Calculated properties

HSE predicts that Ni on Hf's site in monoclinic HfO2 in P21/c (in its lowest form at each charge) (remark: the supercell may bias an open shell's anisotropy; not checked against measurements) has a ΔE^f (q = -2, EF = Ev, hydrostatic, ΔV/V0 = -1.5%) of 51 meV, a ΔE^f (q = -2, EF = Ev, hydrostatic, ΔV/V0 = +1.5%) of -21 meV, a change in defect formation energy at -2% biaxial strain in the (001) plane for charge state -2, with the Fermi level at the VBM of 122 meV, a change in defect formation energy at +2% biaxial strain in the (001) plane for charge state -2, with the Fermi level at the VBM of -86 meV, a ΔE^f (q = -2, EF = Ev, σ ∥ [100], ε = -1%) of 86 meV and a ΔE^f (q = -2, EF = Ev, σ ∥ [100], ε = +1%) of -86 meV.
HSE predicts that Sn on Si's site in diamond cubic Si in Fd-3m (in its lowest form at each charge) has a change in defect formation energy at -1.5% volumetric strain under hydrostatic deformation, charge state 0 of 108 meV, a change in defect formation energy at +1.5% volumetric strain under hydrostatic deformation, charge state 0 of -105 meV, a ΔE_form (-2% biaxial strain, (001) plane, q = 0) of 180 meV, a ΔE_form (+2% biaxial strain, (001) plane, q = 0) of -177 meV, a formation energy relative to the unstrained crystal at -1% strain under [110] uniaxial stress, defect charge 0 of 42 meV and a formation energy relative to the unstrained crystal at +1% strain under [110] uniaxial stress, defect charge 0 of -42 meV.
HSE predicts that a H–vacancy defect pair (H_i–V_C) in beta-silicon carbide (lowest-energy configuration for each charge state) (remark: not checked against measurements) has a change in defect formation energy at -1.5% volumetric strain under hydrostatic deformation, charge state 0 of 23 meV, a change in defect formation energy at +1.5% volumetric strain under hydrostatic deformation, charge state 0 of -31 meV, a formation energy at -1% strain under [110] uniaxial stress relative to the unstrained crystal, charge state 0, energetically most favourable orientation of -165 meV and a formation energy at +1% strain under [110] uniaxial stress relative to the unstrained crystal, charge state 0, energetically most favourable orientation of -65 meV.
HSE predicts that an interstitial Ir atom in beta-silicon nitride (lowest-energy configuration for each charge state) (remark: not checked against measurements) has a ΔE^f (q = -1, EF = Ev, hydrostatic, ΔV/V0 = -1.5%) of 108 meV, a ΔE^f (q = -1, EF = Ev, hydrostatic, ΔV/V0 = +1.5%) of -112 meV, a change in defect formation energy at -2% biaxial strain in the (001) plane for charge state -1, with the Fermi level at the VBM of 57 meV, a change in defect formation energy at +2% biaxial strain in the (001) plane for charge state -1, with the Fermi level at the VBM of -101 meV, an E_form(ε = -1%) − E_form(ε = 0), uniaxial σ ∥ [100], q = -1, EF = EV, lowest-energy orientation of -124 meV and an E_form(ε = +1%) − E_form(ε = 0), uniaxial σ ∥ [100], q = -1, EF = EV, lowest-energy orientation of -167 meV.